Simulation summary

Within r2SCAN, tetragonal titanium dioxide (TiO2) (I41/amd) (anatase structure, in shear on (010) along [100], other stresses relaxed) (remark: past the first instability in r2SCAN) is found to have a length of the most stretched Ti–O bond at 17.5% shear strain of 1.959 Å, a length of the most stretched Ti–O bond at 21% shear strain of 1.971 Å, a length of the most stretched Ti–O bond at 24.5% shear strain of 1.987 Å, a length of the most stretched Ti–O bond at 28% shear strain of 2.007 Å, a length of the most stretched Ti–O bond at 31.5% shear strain of 2.030 Å and a length of the most stretched Ti–O bond at 35% shear strain of 2.059 Å.